Simulation summary

Compound	Space group	Case	Functional	Remark	Result	lab value
TiMnCo6	P4/mmm, no. 123	biaxially strained by +0.5% in the (001) plane	GGA-PBEsol	-	strain normal to the (001) plane -0.457 %	-
CaIrO3-type gallia	-	-	HSE06 hybrid DFT	-	calculated smallest direct gap 3.307 eV	Ga2O3 (β, C2/m): smallest direct gap = 4.9 eV (ARPES)
Lu6O3N2	C2/m, no. 12	+1.5% biaxial strain in (100), no Poisson relaxation	r2SCAN meta-GGA	-	density of states within about 0.4 eV of the Fermi level 0.339 states/eV per atom; mean in-plane stress, positive in tension 5.178 GPa	-
ordered Nb0.8Ta0.2C	I4/m, no. 87	-	GGA-PBEsol	-	lowest optical phonon at the zone centre (negative if imaginary) 154.1 cm⁻¹	-
Fe5RhPt2	I4/mmm, no. 139	biaxially strained by +1% in the (001) plane	r2SCAN meta-GGA	-	magnetic moment 2.06 μB per atom	-
V2CrRuN4	P3m1, no. 156	uniaxial [1-100] strain of -1.2%	DFT-LDA	-	calculated band gap 0.00 eV	-
Cu3Pb3Se5Te	P3m1, no. 156	lattice fixed to that of Sn3Pb3Se5Te	GGA-PBEsol	-	density of states within about 0.4 eV of the Fermi level 0.549 states/eV per atom	-
Zr2Rh4NiIr	Cmmm	-	vdW-DF-C09	-	density of states within about 0.2 eV of the Fermi level 0.871 states/eV per atom	-
ScSn2TaO6	P4/mmm	-	r2SCAN meta-GGA	-	volume 13.3 Å³ per atom	-
Nb2C (niobium hemicarbide)	P-3m1, no. 164	-	rev-vdW-DF2	doubtful	mean Fermi velocity 2.756 10⁵ m/s	-
Mg2ScZn	I4/mmm, no. 139	-	PET-OMat-S (machine-learned potential)	-	formation energy -0.18 eV per atom	-
WPdNi6	P4/mmm, no. 123	-	PBEsol+SOC	-	density of states within about 0.2 eV of the Fermi level 0.858 states/eV per atom	-
Zr3Ru2Cu	Cmmm, no. 65	-	MS-B86bl	-	density of states within about 0.2 eV of the Fermi level 0.611 states/eV per atom	-
Ba2LaSbO6	R-3, no. 148	-1.5% biaxial strain in (0001), no Poisson relaxation	rSCAN	-	calculated smallest direct gap 5.141 eV	-
PbHg4SeTe4	Imm2, no. 44	lattice fixed to that of CdHg4SeTe4	r2SCAN meta-GGA	-	mean distance to the nearest neighbour 2.750 Å; mean distance from the Pb site to its 4 nearest neighbours 2.980 Å	-
NaAs3O4I2	Amm2, no. 38	-	HSE06 hybrid DFT	-	lattice constant a 5.167 Å; lattice constant b 5.217 Å; lattice constant c 13.28 Å; density 5.248 g/cm³; mean distance to the nearest neighbour 2.258 Å; shortest distance from O to its first shell of neighbours 1.928 Å	-